Simulation summary

1. Ge(SO4)2 (C2/m, no. 12): r2SCAN+rVV10 S–O nearest-neighbor distance 1.41 Å, Ge–O nearest-neighbor distance 1.89 Å
2. ThH2Po (Pmmn, no. 59): DFT-r2SCAN Th–H nearest-neighbor distance 2.32 Å, H–Po nearest-neighbor distance 2.95 Å